Task: estimate the GGA-PBEsol result for a thin (010)-oriented layer of ordered Ni₂Ge₀.₅Si₀.₅ (around 10 Å in thickness, indices relative to the ordered structure's axes, outermost Ge exchanged for Sn).
Answer: work function 4.53 eV